First-principles data

r2SCAN run on CrPa2Si2 in Cmmm finished: V/N = 20 Å³/atom
r2SCAN run on Co6Ir in P-3m1 finished: V/N = 11 Å³/atom
r2SCAN run on InMgAc2 in Fm-3m finished: V/N = 35 Å³/atom
r2SCAN+rVV10 run on Au3SbSe4 in Pm-3m finished: V/N = 21 Å³/atom
r2SCANh run on vanadium dioxide fluoride in C2/m finished: V/N = 11 Å³/atom
r2SCAN+rVV10 run on Sn3AlInN4 in Pc finished: V/N = 16 Å³/atom
r2SCAN+rVV10 run on BiSnF5 in C2/m finished: V/N = 16 Å³/atom
r2SCAN run on MnCo3 in P63/mmc finished: V/N = 12 Å³/atom
r2SCAN+U run on Ir2NiO5 in Cm finished: V/N = 11 Å³/atom
r2SCAN+U run on Cu6LuO8 in Pm-3 finished: V/N = 11 Å³/atom
HSE06 run on W7Ag26O34 in P2 finished: V/N = 16 Å³/atom
rev-vdW-DF2 run on PoTeSe in P3m1 finished: V/N = 32 Å³/atom
r2SCAN run on CuSrSb2O5 in P-3 finished: V/N = 15 Å³/atom
r2SCAN run on monazite-type calcium selenate finished: V/N = 13 Å³/atom
r2SCAN+rVV10 run on CrAlGeSe5 in P21/c finished: V/N = 27 Å³/atom
r2SCAN+rVV10 run on Sc2Ag3Sb3 in Cmcm finished: V/N = 23 Å³/atom